According to SevenNet-l3i5 (machine-learned potential), the neutral N_i defect in rhombohedral C3Hf2NZr2 (space group R-3m, #166) (32-site supercell, all Δμ = 0 relative to the elemental phases) has a formation energy of 2.07 eV.
According to HSE06@PBE, a monoclinic AlBN2(010) slab (space group Cm, #8) (film 8.2 angstroms in thickness) has an ionization potential (IP) of 5.60 eV.
According to PBEsol, monoclinic Pb4S2SnTe3 (space group C2/m, #12) has a unit-cell edge length a of 7.586 angstrom, a lattice parameter b of 4.379 angstrom and a c lattice constant of 18.03 angstrom.
According to r²SCAN, a MnP-type GePd(001) slab (film 9.5 angstroms in thickness) has a theoretical E_gap of 0.00 eV.